compound	system	theory	remark	result
amorphous SiO2 with 4.1 OH/nm²	band of the Ru-C stretch of CH bonded to two C and Ru (the lower in wavenumber of 2 such; one mode per cell) at the reacting site before the step O-H* + O-Ru(EtCp)* → (O)2Ru* + EtCpH (earlier: Ru(EtCp)(dmpd) binds at O-H and loses dmpd as Hdmpd; dmpd = 2,4-dimethylpentadienyl), 1.5 nm² per periodic cell	DFT (PBEsol)	one small patch, and a learned potential made the glass	mean length of the bonds involved in the stretch 2.106 Å
clean, 2×1-reconstructed (001) face of silicon	band of the Si-Ge stretch of GeH3 bonded to Si (mixed with the motion of the slab's own bonds; one mode per cell) at the reacting site after the step GeH4(g) → GeH3* + H* (at the two atoms of one dimer (bare Si and bare Si)), 2.4 nm² per periodic cell	rev-vdW-DF2	the product may have lower forms	mean length of the bonds involved in the stretch 2.399 Å
β-phase Si3N4 (0001) surface with areal densities of 6.0 NH2/nm² and 6.0 NH/nm²	band of the C-C stretch of CH bonded to two C (mixed with the Si-C stretch of C bonded to two C and Si; bend of CH bonded to two C; the 3rd highest in wavenumber of 3 such; one mode per cell) at the reacting site after the step N-H* + SiPh(OMe)3 → N-SiPh(OMe)2* + MeOH, 1.5 nm² per periodic cell	DFT (PBEsol)	the product may have lower forms	mean length of the bonds involved in the stretch 1.401 Å
amorphous InGaZnO4 with 6.9 OH/nm²	band of the O-H stretch of weakly hydrogen-bonded OH bonded to Ga (one mode per cell) at the reacting site before the step O-H* + O-ZnEt* → (O)2Zn* + C2H6 (earlier: ZnEt2 binds at O-H and loses Et as C2H6), 1.2 nm² per periodic cell	r2SCAN+rVV10	one small patch, and a learned potential made the glass	mean length of the bonds involved in the stretch 0.969 Å; Cartesian interatomic force constant along the bond 47.2 eV/Å²; H···O hydrogen bond distance 2.29 Å